Task: estimate the r2SCAN+rVV10 result for EuAl₂Se₄ (Cccm) (absolute temperature 300 K).
Answer: cubic forces at classical thermal displacements percent of harmonic 17, four phonon percent of heat carrying phonons scattering 7 and tunnelling percent of conductivity 5

Task: estimate the r2SCAN+U and HSE06 result for Sr(VO)₂(PO₄)₂ (Fdd2).
Answer: largest shear thickness coupling k2 2.8 %, largest clamped film e31f 0.53 C/m² and largest harvesting figure 3.0 GPa

Q: What does r2SCAN + SOC give for mobile holes (h⁺) in KPrO₂ (R-3m)?
A: The highest power factor over relaxation time (300 K) is 35 ×10¹⁰ W/(m K² s), the highest power factor over relaxation time (600 K) is 41 ×10¹⁰ W/(m K² s) and the highest power factor over relaxation time (900 K) is 41 ×10¹⁰ W/(m K² s).

Q: What does r2SCAN + SOC give for electron transport in CaPO₃F·2H₂O (P-1)?
A: The highest power factor over relaxation time (300 K) is 3.0 ×10¹⁰ W/(m K² s), the highest power factor over relaxation time (600 K) is 8.4 ×10¹⁰ W/(m K² s) and the highest power factor over relaxation time (900 K) is 15 ×10¹⁰ W/(m K² s).